Relaxed structures from a DFT study of the reaction NMe2* → MeN=CH2* + H* (ligand's decomposition on a metal; following HNMe2 → NMe2* + H) on bare W(110)

They can include metastable forms and reference structures, such as a clean host or a free molecule. Learned potentials proposed many of the starting structures, and made any amorphous part.

A slab (C2H6NW64), relaxed in r2SCAN+rVV10 with the first 32 atoms held:
73
Lattice="10.9511 0 0 -3.6504 10.3248 0 0 0 22.5" pbc="T T F"
W 0.913 1.291 6
W 3.65 1.291 6
W 6.388 1.291 6
W 9.126 1.291 6
W 0 3.872 6
W 2.738 3.872 6
W 5.475 3.872 6
W 8.213 3.872 6
W -0.913 6.453 6
W 1.825 6.453 6
W 4.563 6.453 6
W 7.301 6.453 6
W -1.825 9.034 6
W 0.913 9.034 6
W 3.65 9.034 6
W 6.388 9.034 6
W 0 0 8.235
W 2.738 0 8.235
W 5.476 0 8.235
W 8.213 0 8.235
W -0.913 2.581 8.235
W 1.825 2.581 8.235
W 4.563 2.581 8.235
W 7.301 2.581 8.235
W -1.825 5.162 8.235
W 0.913 5.162 8.235
W 3.65 5.162 8.235
W 6.388 5.162 8.235
W -2.738 7.744 8.235
W 0 7.744 8.235
W 2.738 7.744 8.235
W 5.475 7.744 8.235
W 0.911 1.292 10.477
W 3.641 1.291 10.476
W 6.38 1.299 10.489
W 9.119 1.301 10.482
W 0.002 3.87 10.478
W 2.745 3.861 10.482
W 5.484 3.864 10.489
W 8.223 3.872 10.476
W -0.909 6.455 10.482
W 1.825 6.451 10.475
W 4.562 6.453 10.465
W 7.302 6.456 10.475
W -1.829 9.033 10.482
W 0.911 9.031 10.475
W 3.652 9.035 10.465
W 6.388 9.037 10.476
W -0.001 0.005 12.64
W 2.727 0.008 12.634
W 1.847 2.58 12.644
W 10.017 2.582 12.644
W -1.814 5.154 12.635
W 0.914 5.158 12.64
W 3.651 5.175 12.629
W 6.391 5.198 12.613
W -2.731 7.748 12.642
W -0.007 7.739 12.642
W 2.744 7.734 12.632
W 5.469 7.754 12.632
W 1.823 10.289 12.614
W 4.564 10.312 12.629
W 4.576 2.613 12.73
W 7.288 2.551 12.73
N 5.931 2.575 14.462
H 5.839 0.447 14.808
H 6.043 4.697 14.825
C 5.88 1.404 15.357
C 5.972 3.739 15.367
H 6.783 1.344 15.978
H 4.995 1.451 16
H 6.841 3.675 16.03
H 5.056 3.804 15.966

A slab (C2H6NW64), relaxed in r2SCAN+rVV10 with the first 32 atoms held:
73
Lattice="10.9511 0 0 -3.6504 10.3248 0 0 0 22.5" pbc="T T F"
W 0.913 1.291 6
W 3.65 1.291 6
W 6.388 1.291 6
W 9.126 1.291 6
W 0 3.872 6
W 2.738 3.872 6
W 5.475 3.872 6
W 8.213 3.872 6
W -0.913 6.453 6
W 1.825 6.453 6
W 4.563 6.453 6
W 7.301 6.453 6
W -1.825 9.034 6
W 0.913 9.034 6
W 3.65 9.034 6
W 6.388 9.034 6
W 0 0 8.235
W 2.738 0 8.235
W 5.476 0 8.235
W 8.213 0 8.235
W -0.913 2.581 8.235
W 1.825 2.581 8.235
W 4.563 2.581 8.235
W 7.301 2.581 8.235
W -1.825 5.162 8.235
W 0.913 5.162 8.235
W 3.65 5.162 8.235
W 6.388 5.162 8.235
W -2.738 7.744 8.235
W 0 7.744 8.235
W 2.738 7.744 8.235
W 5.475 7.744 8.235
W 0.913 1.292 10.465
W 3.661 1.286 10.489
W 6.378 1.296 10.489
W 9.126 1.289 10.465
W 0.002 3.872 10.475
W 2.75 3.869 10.482
W 5.472 3.881 10.475
W 8.216 3.874 10.476
W -0.913 6.449 10.482
W 1.828 6.452 10.477
W 4.561 6.454 10.478
W 7.301 6.457 10.482
W -1.828 9.032 10.475
W 0.916 9.025 10.476
W 3.638 9.037 10.482
W 6.386 9.033 10.476
W 8.225 0.005 12.629
W 10.94 0.003 12.632
W -0.9 2.578 12.632
W 1.813 2.577 12.629
W 7.334 2.596 12.613
W 3.658 5.143 12.645
W -1.823 5.17 12.642
W 0.917 5.162 12.641
W 6.377 5.17 12.635
W 0.011 7.736 12.634
W 5.471 7.743 12.641
W 8.211 7.735 12.642
W 2.73 7.764 12.644
W -0.946 10.311 12.613
W 5.501 0.023 12.73
W 4.538 2.559 12.731
N 5.016 1.288 14.462
H 3.038 0.5 14.81
H 6.987 2.082 14.821
C 3.928 0.854 15.359
C 6.099 1.717 15.366
H 4.266 0.034 16.001
H 6.454 0.88 15.979
H 3.574 1.686 15.979
H 5.756 2.529 16.016

A slab (C2H6NW64), relaxed in r2SCAN+rVV10 with the first 32 atoms held:
73
Lattice="10.9511 0 0 -3.6504 10.3248 0 0 0 22.5" pbc="T T F"
W 0.913 1.291 6
W 3.65 1.291 6
W 6.388 1.291 6
W 9.126 1.291 6
W 0 3.872 6
W 2.738 3.872 6
W 5.476 3.872 6
W 8.213 3.872 6
W -0.913 6.453 6
W 1.825 6.453 6
W 4.563 6.453 6
W 7.301 6.453 6
W -1.825 9.034 6
W 0.913 9.034 6
W 3.65 9.034 6
W 6.388 9.034 6
W 0 0 8.235
W 2.738 0 8.235
W 5.476 0 8.235
W 8.213 0 8.235
W -0.913 2.581 8.235
W 1.825 2.581 8.235
W 4.563 2.581 8.235
W 7.301 2.581 8.235
W -1.825 5.162 8.235
W 0.913 5.162 8.235
W 3.65 5.162 8.235
W 6.388 5.162 8.235
W -2.738 7.744 8.235
W 0 7.744 8.235
W 2.738 7.744 8.235
W 5.476 7.744 8.235
W 0.903 1.291 10.476
W 3.642 1.298 10.489
W 6.381 1.301 10.482
W 9.124 1.292 10.478
W 0.007 3.861 10.482
W 2.746 3.864 10.489
W 5.485 3.871 10.476
W 8.215 3.87 10.478
W -0.912 6.45 10.475
W 1.824 6.453 10.465
W 4.564 6.456 10.475
W 7.304 6.455 10.482
W -1.826 9.031 10.475
W 0.914 9.034 10.465
W 3.65 9.037 10.475
W 6.385 9.033 10.482
W 8.211 0.005 12.641
W 10.939 0.007 12.635
W -0.89 2.58 12.645
W 7.279 2.582 12.644
W -1.823 5.158 12.641
W 0.913 5.175 12.629
W 3.653 5.199 12.613
W 6.399 5.154 12.634
W 0.007 7.734 12.632
W 5.483 7.748 12.642
W 8.206 7.738 12.642
W 2.731 7.754 12.633
W -0.915 10.289 12.613
W 1.825 10.312 12.63
W 4.551 2.55 12.73
W 1.838 2.613 12.73
N 3.194 2.58 14.461
H 3.078 0.455 14.815
H 3.302 4.705 14.817
C 3.149 1.412 15.361
C 3.24 3.747 15.362
H 4.064 1.342 15.961
H 2.278 1.473 16.022
H 4.115 3.689 16.018
H 2.328 3.812 15.968

A slab (C2H6NW64), relaxed in r2SCAN+rVV10 with the first 32 atoms held:
73
Lattice="10.9511 0 0 -3.6504 10.3248 0 0 0 22.5" pbc="T T F"
W 0.913 1.291 6
W 3.65 1.291 6
W 6.388 1.291 6
W 9.126 1.291 6
W 0 3.872 6
W 2.738 3.872 6
W 5.476 3.872 6
W 8.213 3.872 6
W -0.913 6.453 6
W 1.825 6.453 6
W 4.563 6.453 6
W 7.301 6.453 6
W -1.825 9.034 6
W 0.913 9.034 6
W 3.65 9.034 6
W 6.388 9.034 6
W 0 0 8.235
W 2.738 0 8.235
W 5.476 0 8.235
W 8.213 0 8.235
W -0.913 2.581 8.235
W 1.825 2.581 8.235
W 4.563 2.581 8.235
W 7.301 2.581 8.235
W -1.825 5.162 8.235
W 0.913 5.162 8.235
W 3.65 5.162 8.235
W 6.388 5.162 8.235
W -2.738 7.744 8.235
W 0 7.744 8.235
W 2.738 7.744 8.235
W 5.476 7.744 8.235
W 0.91 1.282 10.478
W 3.64 1.302 10.494
W 6.382 1.3 10.483
W 9.123 1.296 10.468
W 0.012 3.863 10.487
W 2.744 3.87 10.493
W 5.487 3.875 10.469
W 8.218 3.872 10.474
W -0.911 6.449 10.477
W 1.818 6.456 10.466
W 4.559 6.455 10.483
W 7.302 6.454 10.483
W -1.825 9.019 10.464
W 0.908 9.035 10.472
W 3.651 9.036 10.475
W 6.386 9.035 10.482
W 10.031 2.571 12.64
W 0.907 5.191 12.64
W 3.646 5.21 12.609
W 6.382 5.16 12.634
W 9.123 5.151 12.638
W -2.728 7.738 12.632
W 5.485 7.739 12.649
W 0.013 7.758 12.638
W 2.741 7.763 12.641
W 4.581 10.313 12.639
W 7.269 10.317 12.619
W 2.747 0.003 12.66
W 4.569 2.572 12.72
W 7.294 2.576 12.662
W 1.84 10.31 12.653
W 1.816 2.592 12.756
H 5.862 1.655 13.783
N 3.204 2.573 14.409
C 2.48 1.361 14.53
H 3.155 0.437 14.637
H 1.741 1.341 15.333
H 3.539 4.461 15.271
C 3.225 3.458 15.574
H 2.235 3.526 16.032
H 3.944 3.077 16.306

A slab (C2H6NW64), relaxed in r2SCAN+rVV10 with the first 32 atoms held:
73
Lattice="10.9511 0 0 -3.6504 10.3248 0 0 0 22.5" pbc="T T F"
W 0.913 1.291 6
W 3.65 1.291 6
W 6.388 1.291 6
W 9.126 1.291 6
W 0 3.872 6
W 2.738 3.872 6
W 5.476 3.872 6
W 8.213 3.872 6
W -0.913 6.453 6
W 1.825 6.453 6
W 4.563 6.453 6
W 7.301 6.453 6
W -1.825 9.034 6
W 0.913 9.034 6
W 3.65 9.034 6
W 6.388 9.034 6
W 0 0 8.235
W 2.738 0 8.235
W 5.476 0 8.235
W 8.213 0 8.235
W -0.913 2.581 8.235
W 1.825 2.581 8.235
W 4.563 2.581 8.235
W 7.301 2.581 8.235
W -1.825 5.162 8.235
W 0.913 5.162 8.235
W 3.65 5.162 8.235
W 6.388 5.162 8.235
W -2.738 7.744 8.235
W 0 7.744 8.235
W 2.738 7.744 8.235
W 5.476 7.744 8.235
W 0.911 1.281 10.482
W 3.64 1.301 10.491
W 6.38 1.3 10.477
W 9.122 1.295 10.473
W 0.01 3.865 10.488
W 2.745 3.872 10.493
W 5.487 3.875 10.467
W 8.216 3.874 10.477
W -0.911 6.45 10.477
W 1.817 6.457 10.468
W 4.559 6.457 10.484
W 7.303 6.454 10.481
W -1.826 9.02 10.463
W 0.906 9.038 10.473
W 3.648 9.038 10.476
W 6.388 9.033 10.483
W 5.481 0.009 12.635
W 7.26 2.593 12.638
W 0.902 5.183 12.639
W 3.641 5.219 12.608
W 6.384 5.16 12.639
W 9.118 5.156 12.644
W -2.734 7.742 12.634
W 5.488 7.739 12.644
W 0.005 7.753 12.639
W 2.736 7.766 12.638
W 7.278 10.301 12.626
W 2.749 0 12.663
W 8.196 0.007 12.657
W 1.82 2.59 12.749
W 4.572 2.559 12.715
W 10.026 2.592 12.657
H 9.689 0.911 13.745
N 3.251 2.564 14.409
C 2.479 1.38 14.529
H 3.112 0.433 14.655
H 1.728 1.393 15.323
H 3.618 4.453 15.26
C 3.255 3.467 15.563
H 2.249 3.576 15.978
H 3.928 3.072 16.329

A slab (C2H6NW64), relaxed in r2SCAN+rVV10 with the first 32 atoms held:
73
Lattice="10.9511 0 0 -3.6504 10.3248 0 0 0 22.5" pbc="T T F"
W 0.913 1.291 6
W 3.65 1.291 6
W 6.388 1.291 6
W 9.126 1.291 6
W 0 3.872 6
W 2.738 3.872 6
W 5.476 3.872 6
W 8.213 3.872 6
W -0.913 6.453 6
W 1.825 6.453 6
W 4.563 6.453 6
W 7.301 6.453 6
W -1.825 9.034 6
W 0.913 9.034 6
W 3.65 9.034 6
W 6.388 9.034 6
W 0 0 8.235
W 2.738 0 8.235
W 5.476 0 8.235
W 8.213 0 8.235
W -0.913 2.581 8.235
W 1.825 2.581 8.235
W 4.563 2.581 8.235
W 7.301 2.581 8.235
W -1.825 5.162 8.235
W 0.913 5.162 8.235
W 3.65 5.162 8.235
W 6.388 5.162 8.235
W -2.738 7.744 8.235
W 0 7.744 8.235
W 2.738 7.744 8.235
W 5.476 7.744 8.235
W 0.901 1.287 10.467
W 3.643 1.29 10.493
W 6.379 1.297 10.488
W 9.124 1.288 10.477
W 0.008 3.862 10.477
W 2.748 3.862 10.491
W 5.477 3.882 10.481
W 8.217 3.867 10.472
W -0.91 6.449 10.476
W 1.832 6.449 10.473
W 4.564 6.467 10.463
W 7.301 6.454 10.483
W -1.821 9.031 10.484
W 0.92 9.03 10.468
W 3.649 9.037 10.477
W 6.386 9.033 10.481
W 0.005 0.003 12.639
W 8.222 0.006 12.644
W -0.872 2.569 12.638
W 0.907 5.153 12.635
W 6.411 5.186 12.625
W 0.002 7.72 12.638
W 2.732 7.734 12.639
W 5.471 7.745 12.633
W 8.2 7.748 12.644
W -0.903 10.268 12.609
W 1.836 10.304 12.639
W 1.816 2.603 12.716
W 4.569 2.573 12.749
W 7.313 2.569 12.657
W -1.809 5.155 12.656
W 3.639 5.162 12.663
H 7.659 4.256 13.739
N 3.138 2.597 14.409
C 3.91 3.781 14.53
H 3.277 4.727 14.655
H 2.776 0.706 15.259
H 4.66 3.768 15.323
C 3.136 1.693 15.562
H 4.142 1.586 15.978
H 2.461 2.085 16.329

A slab (C2H6NW64), relaxed in r2SCAN+rVV10 with the first 32 atoms held:
73
Lattice="10.9511 0 0 -3.6504 10.3248 0 0 0 22.5" pbc="T T F"
W 0.913 1.291 6
W 3.65 1.291 6
W 6.388 1.291 6
W 9.126 1.291 6
W 0 3.872 6
W 2.738 3.872 6
W 5.476 3.872 6
W 8.213 3.872 6
W -0.913 6.453 6
W 1.825 6.453 6
W 4.563 6.453 6
W 7.301 6.453 6
W -1.825 9.034 6
W 0.913 9.034 6
W 3.65 9.034 6
W 6.388 9.034 6
W 0 0 8.235
W 2.738 0 8.235
W 5.476 0 8.235
W 8.213 0 8.235
W -0.913 2.581 8.235
W 1.825 2.581 8.235
W 4.563 2.581 8.235
W 7.301 2.581 8.235
W -1.825 5.162 8.235
W 0.913 5.162 8.235
W 3.65 5.162 8.235
W 6.388 5.162 8.235
W -2.738 7.744 8.235
W 0 7.744 8.235
W 2.738 7.744 8.235
W 5.476 7.744 8.235
W 0.908 1.296 10.49
W 3.646 1.299 10.492
W 6.389 1.289 10.481
W 9.129 1.286 10.492
W 0.008 3.866 10.489
W 2.756 3.885 10.456
W 5.48 3.872 10.478
W 8.226 3.86 10.484
W 7.301 6.445 10.477
W -0.915 6.456 10.468
W 1.824 6.461 10.477
W 4.563 6.454 10.481
W -1.835 9.043 10.482
W 0.904 9.045 10.482
W 3.642 9.034 10.478
W 6.37 9.018 10.453
W 8.201 0 12.641
W 7.325 2.566 12.643
W 6.387 5.148 12.636
W -1.797 5.153 12.64
W 0.912 5.211 12.615
W 3.644 5.153 12.634
W 5.466 7.734 12.63
W 8.219 7.725 12.623
W -0.021 7.772 12.638
W 2.734 7.751 12.644
W 7.271 10.258 12.649
W 2.691 0.017 12.709
W -0.909 2.597 12.74
W 1.825 2.642 12.692
W 4.549 2.598 12.658
W 1.82 10.322 12.655
H 4.199 0.909 13.757
N 0.586 2.235 14.339
C 1.08 0.861 14.376
H 0.203 0.155 14.662
H 1.803 0.673 15.18
H 0.21 3.938 15.498
C 0.499 2.897 15.645
H 1.47 2.86 16.151
H -0.253 2.402 16.267
